Simulation summary

monoclinic TiTcO$_{4}$ (space group P2$_{1}$/c, monoclinic)
functional: HSE06
computed band gap E$_{g}$: 1.8 eV

orthorhombic RuAl$_{2}$Ge (space group Cmcm, orthorhombic), non-spin-polarized
functional: r²SCAN
computed band gap E$_{g}$: 0.0 eV

tetragonal Pb$_{2}$NiSi$_{2}$O$_{7}$Br (space group P4bm, tetragonal)
functional: HSE06
computed band gap E$_{g}$: 1.7 eV

tetragonal AlV$_{2}$O$_{4}$ (space group I4$_{1}$md, tetragonal)
functional: r2SCANh
computed band gap E$_{g}$: 1.1 eV

cubic Sr$_{8}$ScAl$_{3}$Ru$_{4}$O$_{24}$ (space group Pm$\bar{3}$m, cubic)
functional: r²SCAN
computed band gap E$_{g}$: 0.5 eV

tetragonal Cu$_{2}$Ga$_{3}$ (space group P4/mmm, tetragonal)
functional: r²SCAN
computed band gap E$_{g}$: 0.0 eV

cubic Cs$_{2}$AgI (space group Fm$\bar{3}$m, cubic)
functional: r²SCAN
computed band gap E$_{g}$: 2.2 eV

tetragonal MnN$_{2}$ (space group P$\bar{4}$m2, tetragonal)
functional: r²SCAN
computed band gap E$_{g}$: 0.0 eV

BaSnSb2S6 (space group P21/c)
functional: r²SCAN
computed band gap E$_{g}$: 1.4 eV

tetragonal TlWO$_{3}$ (space group I4$_{1}$/a, tetragonal)
functional: r2SCAN+U
computed band gap E$_{g}$: 0.0 eV

Y2Mn3Ga (space group R-3m)
functional: r²SCAN
computed band gap E$_{g}$: 0.0 eV

Al(N3)3 (space group R-3m), start: HSE06
functional: GW (G0W0@HSE06)
computed band gap E$_{g}$: 7.4 eV